- Hf2CoNi (P4/mmm): DFT-r2SCAN net magnetization 0.00 μ_B/atom
- Ni5Ir2Zn (Fmm2): DFT-r2SCAN net magnetization 0.47 μ_B/atom
- CrTcF6 (C2/m, #12): r²SCAN+U net magnetization 0.12 μ_B/atom
- Rb3Cr(O2)4 (I-42m): DFT-r2SCAN net magnetization 0.08 μ_B/atom
- FePt4 (R-3m, #166): DFT-r2SCAN net magnetization 0.81 μ_B/atom
- AmPt6B2 (P6/mmm): DFT-r2SCAN net magnetization 0.00 μ_B/atom
- MgMnNi2C (P4/mmm, #123): DFT-r2SCAN net magnetization 0.00 μ_B/atom
- Co2PdTe3 (P21/m, #11): r²SCAN+rVV10 net magnetization 0.01 μ_B/atom
- RbNa2Pa2O7 (I4/mmm, #139): DFT-r2SCAN net magnetization 0.07 μ_B/atom
- Ca3CoN3 (P63/m, #176): DFT-r2SCAN net magnetization 0.00 μ_B/atom
- Ti13Ir8Al9 (R3m): DFT-r2SCAN net magnetization 0.03 μ_B/atom
- Li3Cr2PaTe6 (C2/m): r²SCAN+rVV10 net magnetization 0.67 μ_B/atom
- Ba2Sr3Mg3 (Immm, #71): DFT-r2SCAN net magnetization 0.00 μ_B/atom
- Sr12Sn4N3 (P4/mmm): DFT-r2SCAN net magnetization 0.07 μ_B/atom
- Zn2GaCr3Te8 (R-3m): r²SCAN+rVV10 net magnetization 0.00 μ_B/atom
- Y11In9Ga4 (Cmmm, #65): DFT-r2SCAN net magnetization 0.00 μ_B/atom
- Cu3GeO2(PO4)2 (P21/m, #11): DFT-r2SCAN net magnetization 0.00 μ_B/atom
- In2GaI8 (C2/m, #12): r²SCAN+rVV10 net magnetization 0.00 μ_B/atom
- LiNpI6 (P-31m, #162): r²SCAN+rVV10 net magnetization 0.00 μ_B/atom
- C12H14CuO7P2 (C2/c): r²SCAN+rVV10 net magnetization 0.00 μ_B/atom
- Fe2RhAl4 (P2/m, #10): DFT-r2SCAN net magnetization 0.00 μ_B/atom
- K6NbAs4 (P63mc, #186): r²SCAN+rVV10 net magnetization 0.09 μ_B/atom
- C7H5CuN3O2 (Pnma, #62): r²SCAN+rVV10 net magnetization 0.06 μ_B/atom
- NpBr6Cl (C2/m): r²SCAN+rVV10 net magnetization 0.00 μ_B/atom